We ran HSE06 on FeMnCo2Pt8 (space group P-31m) (at the lattice parameters of FeMnCo2Ni8) and found that its net moment is 1.0 μB/atom.